At the DFT-r2SCAN level, Fe3Mn (space group Imm2) shows a unscreened plasma energy of free electrons of 6.14 eV, a least unscreened plasma energy over polarisations of 5.85 eV, a lowest plasmon of 15.12 eV, a plasmonic quality −ε1/ε2 at 633 nm of 0.06, a sunlight absorbed by an opaque piece of 38 % and a daylight through a 10 nm film of 25 %.
According to DFT-r2SCAN, Ni3Yb2B6 (space group Cmmm) has a reflectance (450 nm) of 52 %, a reflectance (550 nm) of 55 %, a reflectance (633 nm) of 60 % and a reflectance (650 nm) of 60 %.